DFT results

Within DFT (PBEsol), AgLiIn₂Se₄ (I4̄) is found to have an average electron effective mass of 0.11 m_0.
Cu₂HgSiSeS₂Te (Cm) (under uniaxial strain of -1% in the [100] direction) was studied in DFT (PBEsol), where its E_strained − E_unstrained equals 0.635 meV atom⁻¹ and its uniaxial normal stress (compression negative) equals -0.940 GPa.
Within PBEsol+U, BaNiF₆ (R3̄) (remark: without LO-TO splitting) is found to have a highest Γ-point phonon frequency of 650 1/cm.
TiNbAlC (P63mc) was studied in r2SCAN meta-GGA, where its D(E) averaged from about 0.2 eV below to about 0.2 eV above EF equals 0.341 states/eV per atom and its total energy with respect to the P6̄m2 structure equals 1.90 meV atom⁻¹.